Calculations on a Cl atom (in Cl3HMo; bonded to Mo; accepting 2 H bonds from O; one of 3 alike) of the adsorbed product of the step O-MoCl4* + AlHMe2 → O-MoHCl3* + AlMe2Cl (earlier: MoCl5 binds at O-H and loses Cl as HCl) on (101) face of alpha-cristobalite SiO₂ carrying 4.9 hydroxyls per square nanometre as single silanols (coverage 0.61 per nm²) with HSE06 ΔSCF on r2SCAN+rVV10 geometries (remark: not checked against measurements; the product may have lower forms) yield a Cl 2p3/2 binding energy minus that of Cl bonded to H in gaseous HCl of -2.15 eV.